Calculated properties

Compound, Space group, Functional, Result
AuCuY2, "Pmc2_1, orthorhombic", DFT (r2SCAN), mass per unit volume 7.983 g/cm3; avg. NN distance rNN 2.862 Å; lattice parameter along the a axis 4.584 Å; cell parameter along the b axis 5.499 Å; c-axis length 7.235 Å; average nearest-neighbor distance at the 7-coordinate Y site 3.012 Å
HfPdSc2, "P4/mmm, tetragonal", DFT (r2SCAN), mass per unit volume 7.603 g/cm3; avg. NN distance rNN 2.923 Å; lattice parameter along the a axis 3.300 Å; c-axis length 7.518 Å; average nearest-neighbor distance at the 14-coordinate Hf site 3.287 Å
Al3As6Ga4N, "R3m, rhombohedral", hybrid DFT (HSE06), mass per unit volume 4.650 g/cm3; avg. NN distance rNN 2.340 Å; lattice parameter along the a axis 3.899 Å; c-axis length 66.98 Å; average nearest-neighbor distance at the 4-coordinate N site 2.210 Å
Bi3CsRb, "Fmmm, orthorhombic", DFT (r2SCAN), mass per unit volume 5.877 g/cm3; avg. NN distance rNN 3.370 Å; lattice parameter along the a axis 9.245 Å; cell parameter along the b axis 11.77 Å; c-axis length 17.56 Å; average nearest-neighbor distance at the 10-coordinate Rb site 4.021 Å
CoMn5Pd3Pt, "P4mm, tetragonal", DFT (PBEsol), mass per unit volume 10.21 g/cm3; avg. NN distance rNN 2.605 Å; lattice parameter along the a axis 2.912 Å; c-axis length 16.25 Å; average nearest-neighbor distance at the 12-coordinate Mn site 2.716 Å
Cr2O5Sr2, "Pmmm, orthorhombic", DFT (PBEsol), mass per unit volume 5.413 g/cm3; avg. NN distance rNN 2.044 Å; lattice parameter along the a axis 3.780 Å; cell parameter along the b axis 3.841 Å; c-axis length 7.589 Å; avg. 1NN shell distance (Cr site) 1.905 Å
Ag2AuCa2Ni7, "Pm, monoclinic", DFT (r2SCAN), mass per unit volume 8.609 g/cm3; avg. NN distance rNN 2.563 Å; lattice parameter along the a axis 5.040 Å; cell parameter along the b axis 4.929 Å; c-axis length 7.018 Å; conventional unit cell angle β 91.03 deg
Pb2Zn2SeTe3, Pmm2, DFT (r2SCAN), mass per unit volume 7.476 g/cm3; avg. NN distance rNN 2.860 Å; lattice parameter along the a axis 4.167 Å; cell parameter along the b axis 6.206 Å; c-axis length 8.649 Å; average nearest-neighbor distance at the 6-coordinate Zn site 2.912 Å
Sc3Al2N5, I-4m2, hybrid DFT (HSE06), mass per unit volume 3.378 g/cm3; avg. NN distance rNN 2.009 Å; lattice parameter along the a axis 3.298 Å; c-axis length 23.40 Å; average nearest-neighbor distance at the 4-coordinate Al site 1.932 Å
Sc2Se2SnTe2, "Imm2, orthorhombic", DFT (r2SCAN), mass per unit volume 5.198 g/cm3; avg. NN distance rNN 2.752 Å; lattice parameter along the a axis 5.788 Å; cell parameter along the b axis 5.926 Å; c-axis length 11.58 Å; avg. 1NN shell distance (Sc site) 2.849 Å
CoInS7Y3, "P6_3, hexagonal", DFT (PBEsol), mass per unit volume 4.590 g/cm3; avg. NN distance rNN 2.465 Å; lattice parameter along the a axis 9.466 Å; c-axis length 6.199 Å; average nearest-neighbor distance at the 4-coordinate In site 2.422 Å
Cu3Sc3SiSe8, P-4, hybrid DFT (HSE06), mass per unit volume 4.355 g/cm3; avg. NN distance rNN 2.427 Å; lattice parameter along the a axis 5.805 Å; c-axis length 11.15 Å; average nearest-neighbor distance at the 4-coordinate Sc site 2.577 Å